Computed values

gaseous Mg(SiMe3)Cl, name: chloro(trimethylsilyl)magnesium by ωB97M-V without VV10//ωB97X-D3(BJ) => dipole moment 2.99 D
gaseous W(Si(OH)3)F5 by ωB97X-D3(BJ) => dipole moment 1.17 D
gaseous H2S by ωB97X-D3(BJ) => dipole moment 1.16 D
gaseous CoH(PF3)3 by ωB97X-D3(BJ) => dipole moment 1.08 D
gaseous Mo(CH2CHCHCH2)2(SiH2Cl)Cl by ωB97X-D3(BJ) => dipole moment 4.85 D
gaseous Ti(CH3)3Cl by ωB97X-D3(BJ) => dipole moment 2.11 D
gaseous RhH(SiH3)2(PF3)3 by ωB97X-D3(BJ) => dipole moment 1.40 D
gaseous GeH3SCH3 by ωB97X-D3(BJ) => dipole moment 1.50 D
gaseous RuH(CH3)Cp(OH)(CO) by ωB97X-D3(BJ) => dipole moment 3.83 D
gaseous Mn(hfac)2(C3H6O)2 (C3H6O has SMILES CC(C)=O), from the crystal with space group Cc, an ordered model of a disordered crystal by rev-vdW-DF2 => dipole moment 0.89 D, mean Mn-O bond length 2.139 Å
gaseous triplet CuH(SiHCl2)(acac), acac: acetylacetonate by ωB97X-D3(BJ) (remark: a species has a lower, rearranged form; a species is a high-lying triplet, not what would really form) => dipole moment 4.07 D
gaseous ZrH2F2 by ωB97X-D3(BJ) => dipole moment 0.33 D
gaseous Ti(PH2)Br3 by ωB97X-D3(BJ) => dipole moment 0.74 D
gaseous Zr(C17H29)(C7H7) (C17H29 has SMILES CC(C)(C)c1cc(C(C)(C)C)[c-](C(C)(C)C)c1, C7H7 has SMILES C1=CC=C[CH-]C=C1), from the crystal with space group P21/c, 4 formula units per primitive cell by rev-vdW-DF2 => dipole moment 2.65 D, mean Zr-C bond length 2.422 Å
gaseous Zr(CH3)2F2 by ωB97X-D3(BJ) => dipole moment 1.36 D
gaseous Zr(N(CH3)2)3(CH3O) by ωB97X-D3(BJ) => dipole moment 0.29 D
gaseous Ni(EtCp)(SiH3) by ωB97X-D3(BJ) => dipole moment 3.16 D
gaseous Mn(C2H12B2N)2 (C2H12B2N has SMILES [BH3-][N+]([BH3-])(C)C), from the crystal, s.g. I-42d, 4 f.u./primitive cell by rev-vdW-DF2 => dipole moment 0.02 D, lowest harmonic wavenumber 39 cm-1, mean Mn-B bond length 2.372 Å
gaseous CH3Si(CH3)2GeH2Cl by ωB97X-D3(BJ) => dipole moment 3.32 D
gaseous Mo(OC6H5)(N(CH3)2)3 by ωB97X-D3(BJ) => dipole moment 2.41 D
gaseous Ga(CH3CH2O)(C2H5)2 by ωB97X-D3(BJ) => dipole moment 1.60 D
gaseous Ir(CH2CHCH2)(NH2)2(CO)3 by ωB97X-D3(BJ) => dipole moment 3.05 D
gaseous Ta(CH3O)2Br3 by ωB97X-D3(BJ) => dipole moment 0.88 D
gaseous RhH(SH)Cl(CO)2 by ωB97X-D3(BJ) => dipole moment 4.33 D